DFT results

## beta-gallium oxide [C2/m, #12], pair made of an iron-for-gallium substitution and a silicon-for-gallium substitution, net charge +1, spin state S = 5/2, lattice sites: Ga (4 × O, d_avg = 1.84 Å) and Ga (6 × O, d_avg = 2.00 Å), symmetry ~Cs
HSE06 hybrid DFT results
total iron spin population: 4.32 electrons
total gallium spin population: 0.03 electrons
total oxygen spin population: 0.65 electrons
total silicon spin population: 0.00 electrons